- Cd2HgSeS2 [#36]: HSE06 calculated direct band gap 1.39 eV, calculated band gap in the presence of spin-orbit coupling 1.34 eV
- GaNiHf4 [#124]: r2SCAN (remark: the magnetic order is undecided) total magnetic moment per atom 0.09 μ_B/atom
- ordered CdTe0.8Se0.2 [#156], interstitial Ni atom (Ni(i)): r2SCAN+rVV10 binding energy of a single interstitial Ni atom -1.75 eV, ΔV on adding one Ni atom 10.5 Å3, change in total magnetization of the cell upon insertion of one Ni atom 0.00 Bohr magnetons
- RbHgAs [P63/mmc]: r2SCAN formation enthalpy -0.45 eV/atom
- CuNbSi [#129]: r2SCAN bulk modulus B 195 GPa
- ZrOSe [#198]: HSE06 calculated direct band gap 3.61 eV, mass per unit volume 6.27 g/cm³, formation energy ΔEcp relative to the most competing phases 43 meV per atom
- Na4Sr2SiAs4 [Cmc21]: HSE06 calculated direct band gap 1.26 eV, calculated band gap in the presence of spin-orbit coupling 1.22 eV, mass per unit volume 3.35 g/cm³, formation energy ΔEcp relative to the most competing phases -9 meV per atom
- Ba4P3 [#55]: r2SCAN+rVV10 total magnetic moment per atom 0.00 μ_B/atom